crystal, system, functional, remark, result
α-cristobalite SiO2(101) with 4.9 F per nm², "ligand transfer F* + SOCl2 → Cl* + SOFCl, which hands Cl to a top Si atom (originally bonded to 3 O and 1 F), 1.63 nm² cell", r²SCAN+rVV10, this method missed its lab check on barriers, "activation barrier relative to the adsorbed state 2.36 eV; transition-state energy relative to the separated reactants 2.00 eV; ETS − E_products(ads) 1.72 eV; effective barrier including desorption, defined as the largest rise from any state to a later state 2.36 eV"
N-bound MoO2Br fragment from the reaction of MoO2Br2 with surface N-H (byproduct HBr) on amorphous Si3N4 having 4.3 NH2 and 4.3 NH per nm², "reaction MoO2Br* + H2 → MoHO2* + HBr, surface cell area 1.16 nm²", rev-vdW-DF2//r²SCAN+rVV10, not checked against measurements; its edge-sharing tetrahedra may be unusually reactive; one patch of a glass that a learned potential made; the precursor's own reaction is doubtful; the slab has a lower form, activation energy from the adsorbed state 1.13 eV; transition-state energy relative to the separated reactants 1.03 eV; ΔEr for non-interacting reactants going to non-interacting products 1.37 eV
"Si(100)-(2×1), with one F on each dimer atom", "etch step F2(g) → F (on a further Si and a further Si) + F (on a further Si), with the surface's Si-Si parted (the first reaction of F2 near the Sn-Si back bond of (*Si)SnF3; once the site has reacted with 2 F2; Sn in place of the reacting Si atom), 1.18 nm² cell", r²SCAN+rVV10, this method missed its lab check on barriers; another bond may react more easily; no saddle was found, reaction barrier relative to the initial structure of the pathway 0.00 eV
otherwise H-saturated Si(001)(2×1), "reaction Si2H5* → SiH* + SiH4(g) (elimination from an adsorbed fragment; the group's SiH3 leaves with one of its own H atoms) at the two atoms of one dimer (Ge-Si2H5 and Ge-H), 2.36 nm² supercell", rev-vdW-DF2//r²SCAN+rVV10, not checked against measurements, "Ea from the start of the path 1.71 eV; reverse barrier relative to an intermediate state 0.09 eV; energetic span of the reaction path, desorption included (largest rise from any state to a later one) 1.84 eV"